DFT results

Formula, Symmetry, System, Method, Remark, Result
Sr2RhCoSi2, P-4m2, "Pb substituting for Si, 25% Pb", HSE06, -, density of states within about 0.4 eV of the Fermi level 0.416 states/eV per atom
La3TiAl2O9, Cmmm, "neutral La vacancy (VLa) (site 2 of 2), simulation box of 30 atoms", HSE06, -, density of states within about 0.4 eV of the Fermi level 0.171 states/eV per atom; spin polarisation near the Fermi level -52.88 %; net spin moment of the cell 1 μB; largest spin moment on one atom 0.212 μB
Ba8Sr2Ca, P-1, -, HISS, -, density of states within about 0.4 eV of the Fermi level 1.266 states/eV per atom
LuCuIn, P31m, "Zr incorporated on the Lu sublattice (ZrLu), 1 out of 9", HSE06, -, density of states within about 0.4 eV of the Fermi level 0.304 states/eV per atom
ScRh2NiB, P4/mmm, "neutral B vacancy, 30-atom cell", HSE06, -, density of states within about 0.4 eV of the Fermi level 0.486 states/eV per atom
Ti4MoC4N, R-3m, "neutral interstitial H atom (H_i), simulation box of 40 atoms", r2SCAN, -, density of states within about 0.4 eV of the Fermi level 0.272 states/eV per atom
Ag2Zn5Al, I4/mmm, "neutral Ag vacancy (VAg), simulation box of 32 atoms", HSE06, -, density of states within about 0.4 eV of the Fermi level 0.250 states/eV per atom
Pd3AuBi6Sb2, R-3, "Zn substituting for Au, 1 in 4", r2SCAN, -, density of states within about 0.4 eV of the Fermi level 0.429 states/eV per atom
Mg2ZrRh, F-43m, "neutral Rh vacancy (VRh), simulation box of 32 atoms", AM05, -, density of states within about 0.4 eV of the Fermi level 0.785 states/eV per atom
Ca6VO8, I4/mmm, "neutral O vacancy (Vac_O) (5-fold site), simulation box of 30 atoms", r2SCAN, "doubtful: the average over energy may be far from the value at the Fermi level itself, and can even change the other way", density of states within about 0.4 eV of the Fermi level 0.141 states/eV per atom
BaInP, P4/nmm, -, PBEsol, -, density of states within about 0.4 eV of the Fermi level 0.328 states/eV per atom
Y2Pd2Ga3, C2/m, "neutral antisite Pd on the Y sublattice (PdY), simulation box of 28 atoms", HSE06, -, density of states within about 0.4 eV of the Fermi level 0.393 states/eV per atom